Simulation summary

- amorphous SiO_x network with stoichiometry x = 1.75 (represented by Si40O70), reaction Si-O + HCl → Si-Cl + H-O of one molecule with one Si-O bond, at one 1.64 Å bond picked for a low product, with the attacked Si bonded to 3 O and 1 Si, and the leaving O to 2 Si at an angle of 139° to the bond: r2SCAN+rVV10 (remark: the glass is a bond-switching model) calculated electronic gap of the cell at k = 0 before the gas molecule enters 4.66 eV, calculated band gap E_g of the simulation cell (Γ point, pre-reactive complex) 4.65 eV, calculated Γ-point band gap of the cell at the transition state 4.69 eV, calculated E_g (supercell, Γ, product state) 4.76 eV
- dissociation of adsorbed CH3OH into CH2OH* and H* on Ru(0001) bearing 1.3 hexafluoroacetylacetonate per nm², 1.59 nm² cell, hfac: hexafluoroacetylacetonate: harmonic transition-state theory on r2SCAN+rVV10//rev-vdW-DF2 (remark: the same calculation in rev-vdW-DF2 missed its lab check on clean surfaces' barriers; any barrier to entering the layer is left out) log10 of the probability of reaction per impinging gas molecule at 300 °C, provided the layer does not block it 0.0
- 4H-SiC in P63mc, Rh on Si's site, 4H polytype, charge -2, spin 3/2, on the hexagonal site of Si, about C3v symmetry, nucleus: Rh with 4 C at 2.07 to 2.09 Å, part of the defect and with the most spin: DD-PBE0 on HSE06 geometries N↑ − N↓ in the atom's Voronoi cell 1.362 electrons
- decomposition of CH3OH* to CH3O* + H* over Ir(211) in the presence of coadsorbed cyclopentadienyl (Cp) at 1.6 nm⁻², slab area 1.82 × 10⁻¹⁴ cm² per cell: harmonic transition-state theory on r2SCAN+rVV10//rev-vdW-DF2 (remark: the same calculation in rev-vdW-DF2 missed its lab check on clean surfaces' barriers) lg(k_fwd/s⁻¹) at 200 °C 8.6, lg(k_fwd/s⁻¹) at 300 °C 9.3, lg(k_fwd/s⁻¹) at 400 °C 9.9, log10 of the reverse rate constant in s⁻¹ at 300 °C, per site at unit coverages 1.2
- wurtzite GaN, Al(Ga)-V(Ga) associate, overall spin moment 1 μB when the defect charge is -2, 0 μB when it is -3: DD-r2SCAN (-3/-2) defect level above the top of the valence band 2.50 eV, (-3/-2) defect level below the bottom of the conduction band 1.19 eV
- an O vacancy near the interface of Hf0.5Zr0.5O2/SiO2 on Si(001), 2.6 Å into the amorphous SiO2 from interface 4, the lower (001) face of Si against SiO2, at a site bonded to 2 Si: TASK (remark: one site in one model; includes a wider rearrangement of the stack; not converged with the cell's size; the same calculation in HSE06 missed its lab check) +2/0 trap level above the silicon valence band edge 0.05 eV
- the reaction TaI5* → TaI4* + I* on Al-terminated Al3Ta(110) precovered with 17.2 Al per nm², 1.4 nm² cell: harmonic transition-state theory on r2SCAN+rVV10//rev-vdW-DF2 (remark: the same calculation in rev-vdW-DF2 missed its lab check on clean surfaces' barriers; may be too fast, as any rise to the separated fragments isn't counted) log10 of the reactive sticking coefficient at 300 °C 0.0
- bare NiSi(010), in the setting Pnma, whose b is the shortest axis, surface Ni atom (bonded to 4 Si, and to O of the adsorbate; 0.2 Å above the adsorbate-free surface's top heavy atom) beside intact adsorbed Ti(OiPr)4, coverage 0.44 per nm²: PBEsol ΔSCF on r2SCAN+rVV10 geometries (remark: its lab check passed, but had no case like this; the thin slab distorts; the surface is metastable, as it has a lower form; partly dissociated, with a bond stretched by over 18%; its calibration, in a metal, may not carry over) Ni 2p3/2 core-level binding energy (CLBE, Fermi-level reference, aligned to one measured peak) 852.96 eV
- diamond(001)-2×1, otherwise covered with H, reaction H(g) + SiH2Cl* → SiH2* + HCl(g) (abstraction by a radical) at a surface C atom, H on an adjacent C, 1.01 nm² surface cell: rev-vdW-DF2//r2SCAN+rVV10 (remark: not checked against measurements) adsorption energy of the reactant before it reacts (negative values mean binding) -0.10 eV, net reaction energy including product desorption, from separated reactants to separated products 0.12 eV, product-complex energy relative to the separated reactants (products adsorbed, not yet desorbed) -0.02 eV, desorption energy of the gaseous product 0.14 eV
- a 4-atom Zn cluster on bare RuO2(110), lowest flat-lying form: DFT (PBEsol) (remark: the slab's magnetism may be an artefact) min. d(Zn–Zn), intracluster 2.49 Å, min. distance to a surface oxygen atom 1.87 Å, q_B(cluster) 2.43 e, cluster net spin magnetic moment from Hirshfeld analysis 0.0 Bohr magnetons, adhesion energy from a single-point free-cluster reference at the supported geometry (positive if bound) 6.42 eV
- single Zn adatom on clean InAs(110): transition-state theory on r2SCAN+rVV10 (remark: this method missed its lab check on barriers) hop frequency per pathway in the easiest direction at 25 °C 20000 s⁻¹, hop frequency per pathway in the easiest direction at 100 °C 900000 s⁻¹, hop frequency per pathway in the easiest direction at 250 °C 6.9e+07 s⁻¹, hop frequency per pathway in the easiest direction at 400 °C 7.7e+08 s⁻¹
- fluorinated monoclinic HfO2(001) surface with 7.6 bridging F atoms per nm², Si atom (bonded to N and 3 C; one of 2 alike) of intact adsorbed SiMe3(NHSiMe3), coverage 0.95 × 10¹⁴ cm⁻²: r2SCAN ΔSCF on r2SCAN+rVV10 geometries (remark: not checked against measurements; one of several forms of this termination; the surface is metastable, as it has a lower form) shift in Si 2p3/2 binding energy relative to Si bonded to N and 3 C in SiMe3(NHSiMe3) gas 0.10 eV, initial-state part of the Si 2p3/2 shift (relative to Si bonded to N and 3 C in gaseous SiMe3(NHSiMe3)) 1.01 eV, final-state (screening) part of the Si 2p3/2 shift (relative to Si bonded to N and 3 C in gaseous SiMe3(NHSiMe3)) -0.91 eV